| compound | symmetry | case | functional | CQ(⁷³Ge) [MHz] | N↑ − N↓ in the atom's Voronoi cell [electrons] |
|---|---|---|---|---|---|
| rutile GeO2 | P4_2/mnm, tetragonal | Ge vacancy, charge -3, spin 1/2, about C1 symmetry, nucleus: Ge with 6 O at 1.86 to 1.92 Å, 1.92 Å from the atom with the most spin | r2SCAN on HSE06 geometries | 11.6 | -0.009 |